Within GGA-PBEsol, the neutral point defect Vac_Nb in Nb6PtAl [Pm-3, No. 200] (32-atom cell, from the pure elements) is found to have a defect formation energy of 2.38 eV.
Within r²SCAN, Cd6S4TeSe [C2] is found to have an energy of formation of -0.62 eV per atom.
Within GGA-PBEsol, Hf3RhCu2 [P4/mmm] is found to have an energy of formation of -0.35 eV per atom.
a (100)-oriented TaCo5 surface [Cmmm, No. 65] (7.1 Å film) was studied in HSE, where its net moment equals 1.28 μB per atom.
a (100)-oriented orthorhombic perovskite BiInO3 surface [Pna21, No. 33] (8.9 Å film) was studied in PBEsol+D3, where its electron affinity equals 3.77 eV.
The neutral point defect Se_S (site 3 of 3) in ordered PtS0.6Se1.2Te0.2 [P3m1, No. 156] (45-atom cell) was studied in HSE06+D3(BJ), where its density of states within about 0.4 eV of the Fermi level equals 0.186 states/eV per atom.
Within PET-MAD-S 1.6 (machine-learned potential), TiTa2Ru4Al [P4/mmm, No. 123] is found to have a lowest optical phonon at the zone centre (negative if imaginary) of 61.57 cm⁻¹.
Within r²SCAN, ordered Ga0.5Al0.5As [Imm2, No. 44] is found to have a lattice constant a of 3.728 Å, a lattice constant b of 12.18 Å, a lattice constant c of 6.580 Å, a density of 5.483 g/cm³, a mean distance to the nearest neighbour of 2.632 Å and a shortest distance between two atoms of 2.628 Å.
Within SCAN+rVV10, a (100)-oriented Sn2HgBi2 surface [P-1, No. 2] (13.2 Å film) (remark: doubtful: it includes the strain energy of another functional's geometry) is found to have a surface energy of 0.57 J/m².
Within HSE, the neutral point defect Vac_Rb (site 1 of 3) in FrRb3Se2 [P-4m2, No. 115] (24-atom cell) is found to have a calculated widest gap near the Fermi level of 2.158 eV, a net spin moment of the cell of 1 μB and a largest spin moment on one atom of 0.113 μB.
a (11-20)-oriented ordered Ba0.5Sr0.5O surface [P-6m2, No. 187] (9.1 Å film) was studied in r²SCAN, where its surface energy equals 0.91 J/m².
Within rev-vdW-DF2, Cd substituting for Zn in W2Ir3Zn [P4/mmm] (1 in 4) is found to have a density of states within about 0.4 eV of the Fermi level of 0.501 states/eV per atom.
The (110) surface of TiRu5Si4 [P4/mmm] (6.2 Å film) was studied in HSE, where its density of states within about 0.2 eV of the Fermi level equals 0.366 states/eV per atom.
Within r²SCAN, the neutral point defect Vac_Hg (site 4 of 7) in ordered Hg0.875Zn0.125Se0.375Te0.625 [Cm, No. 8] (48-atom cell) is found to have a mean outward shift of the defect site's first shell of neighbours of -0.311 Å and a largest shift of a host atom of 0.347 Å.
Zr2TiGa2 [P4/mbm, No. 127] was studied in BEEF-vdW (remark: doubtful: it includes the strain energy of another functional's geometry), where its energy of formation equals -0.48 eV per atom.
The neutral point defect Vac_Co in ordered Hf0.5Ti0.5IrCoZn [P-4m2, No. 115] (32-atom cell, from the pure elements) was studied in r2SCAN+rVV10, where its defect formation energy equals 1.13 eV.